compound, case, theory, remark, result
Ru-site Ag in amorphous Ru₇₂B₂₈, mean over sites, RPBE on r2SCAN geometries, not checked against measurements; a learned potential made the glass; some hops differ from the host atom's; sites were chosen for an easy hop of the host's atom, binding energy to a neighboring Ru vacancy (positive = attractive) 0.43 eV
Sb on Ru's site in amorphous Ru72B28, mean over sites, PBEsol on r2SCAN geometries, not checked against measurements; a learned potential made the glass; some hops differ from the host atom's; sites were chosen for an easy hop of the host's atom, binding energy to a neighboring Ru vacancy (positive = attractive) 0.55 eV
Ru-site Zn in amorphous Ru₄₆W₂₈N₂₆, mean over sites, r²SCAN, not checked against measurements; a learned potential made the glass; only 2 sites gave a value; sites were chosen for an easy hop of the host's atom, binding energy to a neighboring Ru vacancy (positive = attractive) 0.31 eV
Ru-site W in amorphous Ru₄₆W₂₈N₂₆, mean over sites, PBEsol on r2SCAN geometries, not checked against measurements; a learned potential made the glass; only 1 site gave a value; sites were chosen for an easy hop of the host's atom, binding energy to a neighboring Ru vacancy (positive = attractive) 0.01 eV; activation energy offset from ruthenium self-diffusion by vacancy hopping (migration energy difference minus vacancy binding energy) -0.45 eV
Ru-site Y in amorphous Ru₃₇Ta₃₇N₂₆, mean over sites, PBEsol on r2SCAN geometries, not checked against measurements; a learned potential made the glass; some hops differ from the host atom's; only 1 site gave a value; sites were chosen for an easy hop of the host's atom, binding energy to a neighboring Ru vacancy (positive = attractive) 0.22 eV